DFT results

O vacancy with added S near the amorphous Al2O3/amorphous InGaZnO4 interface (0.2 Å into the a-InGaZnO4 from interface 1) was studied in TASK (remark: one site in one model; includes a wider rearrangement of the stack; the same calculation in HSE06 missed its lab check), where its transition level above valence band of amorphous InGaZnO4 (+4/+2) equals 1.19 eV.

Within HISS, C_O+H near the a-SiO2/a-InGaZnO4 interface (model 2) (1.7 Å into the a-SiO2 from interface 1) (remark: one site in one model; the passivant doesn't stay bonded at the defect; includes a wider rearrangement of the stack; the same calculation in HSE06 missed its lab check) is found to have a transition level above valence band of amorphous InGaZnO4 (+3/+1) of 1.76 eV.